Computed values

Task: estimate the DFT-PBEsol result for the (001) surface of Ni2GeSi (P21) (4.6 Å film).
Answer: mean nearest-neighbour (NN) spacing 2.331 Å, film thickness measured between the outermost atomic centers 3.210 Å and minimum interatomic distance 2.272 Å

Task: estimate the DFT-PBEsol result for a (010) slab of CrMnAs₂ (#26) (t_film = 12.2 Å).
Answer: mean nearest-neighbour (NN) spacing 2.350 Å, film thickness measured between the outermost atomic centers 11.14 Å and minimum interatomic distance 2.308 Å